the reaction chd* → cyclo[CH2CHCHCHCHCH]* + H* on Ru(0001) precovered with 0.6 cymene per nm², 1.59 nm² cell, chd: 1,3-cyclohexadiene, cymene: p-cymene
functional: harmonic transition-state theory on r2SCAN+rVV10//rev-vdW-DF2
remark: the same calculation in rev-vdW-DF2 missed its lab check on clean surfaces' barriers; any barrier to entering the layer is left out; may be too fast, as any rise to the separated fragments isn't counted
base-10 logarithm of the reaction probability per incident gas molecule at 300 °C, if not blocked by the layer: 0.0

the reaction SiH4* → SiH3* + H* on Mo(321) precovered with 5.4 Si per nm², 1.11 nm² cell
functional: harmonic transition-state theory on r2SCAN+rVV10//rev-vdW-DF2
remark: the same calculation in rev-vdW-DF2 missed its lab check on clean surfaces' barriers
log10 of the reaction probability per incident gas molecule at 300 °C: 0.0

reaction chd* → cyclo[CH2CHCHCHCHCH]* + H* on Ir(111) precovered with 2.5 Me-amd per nm², 1.61 nm² cell, Me-amd: N,N'-dimethylacetamidinate, chd: 1,3-cyclohexadiene
functional: harmonic transition-state theory on optB88-vdW//rev-vdW-DF2
remark: the same calculation in rev-vdW-DF2 missed its lab check on clean surfaces' barriers; any barrier to entering the layer is left out; may be too fast, as any rise to the separated fragments isn't counted
base-10 logarithm of the reaction probability per incident gas molecule at 300 °C, if not blocked by the layer: -0.1

adsorbed HCOOH → adsorbed CHOH + adsorbed O on Rh(111) bearing 2.5 Me-amd ligands per nm², 1.57 nm² cell, Me-amd: N,N'-dimethylacetamidinate
functional: harmonic transition-state theory on r2SCAN+rVV10//rev-vdW-DF2
remark: the same calculation in rev-vdW-DF2 missed its lab check on clean surfaces' barriers; the barrier may be too high, as the path starts above the reactants' lowest state; any barrier to entering the layer is left out; the slab's lower magnetic state isn't used
base-10 logarithm of the reaction probability per incident gas molecule at 300 °C, if not blocked by the layer: -4.3